{"formula": "SiS2", "sg": "No. 88", "xc": "HSE", "magnetization M [μB/atom]": 0.00}